First-principles data

RS-DDH gives KCsTe (#131) a computed Eg of 3.17 eV.

DFT (PBEsol) predicts that Ir3Cr (#221) (-0.75% biaxial strain parallel to (110)) has a computed Eg of 0.00 eV.

HSE06 hybrid DFT gives kesterite Ag2ZnGeS4 (I-4) a computed Eg of 2.17 eV. Experimentally, Ag2ZnGeS4 (tetragonal, I-42m) has a band gap of 2.5 eV.

DFT (PBEsol) predicts that WTi5 (#65) has a computed Eg of 0.00 eV.

OFR2 gives L12 Pd3Fe (+3% biaxial strain parallel to (110)) a computed Eg of 0.00 eV. In experiments on unstrained Pd3Fe (Pm-3m), the band gap is 0 eV (a metal, no gap).

DFT (PBEsol) gives CuAuLaCa (#216) a computed Eg of 0.00 eV.

HSE06 hybrid DFT predicts that ordered RuGe0.2Si0.8 (#123) has a computed Eg of 0.00 eV.

optPBE-vdW gives Be2SbN3 (#36) (pressurized to 10 GPa) a computed Eg of 1.80 eV.

DD-RSH-CAM predicts that ordered ZnS0.5Se0.5 (#122) (-0.5% biaxial strain parallel to (110)) has a computed Eg of 3.35 eV.

HSE06 hybrid DFT gives Ca4TeO3 (#221) a computed Eg of 3.53 eV.

MN15 gives MgAl2GeN4 (I-42m) a computed Eg of 6.15 eV.

OFR2 predicts that SnInTi4C2 (#187) (keeping the Ti4InAlC2 lattice) has a computed Eg of 0.00 eV.

MS-PBEl gives InV2 (#139) a computed Eg of 0.00 eV.

HSE06 hybrid DFT predicts that molybdenum disilicide (MoSi2) (#63) has a computed Eg of 0.00 eV.

MS-B86bl gives MnCuAs (#129) (-3% biaxial strain parallel to (001)) (remark: not the ground state) a computed Eg of 0.00 eV.

HSE06 hybrid DFT gives AgAuRhY (#47) a computed Eg of 0.00 eV.

HSE06 hybrid DFT predicts that calcium hafnate (CaHfO3) (#161) has a computed Eg of 6.41 eV.

DD-r²SCANH gives GaYO2S (#99) a computed Eg of 4.16 eV.

HSE06 hybrid DFT gives Ga2ZnRu3 (#123) a computed Eg of 0.00 eV.

DFT (PBEsol) predicts that 18R-zinc sulfide has a computed Eg of 2.11 eV. Measurements on ZnS (zincblende, F-43m) find a band gap of 3.68 eV (300 K).

HSE06+D3(BJ) gives ZrPt2S3Se3 (#156) (pressurized to 2 GPa) a computed Eg of 0.00 eV.

HSE12+SOC gives In2Sr2PAs (#187) a computed Eg of 0.00 eV.

r²SCAN+D3(BJ)-ATM gives SrYAgSe3 (Cmcm) a computed Eg of 1.76 eV.

HSE06 hybrid DFT predicts that gallium niobate (GaNbO4) (#12) (-1.5% biaxial strain parallel to (001)) has a computed Eg of 5.16 eV.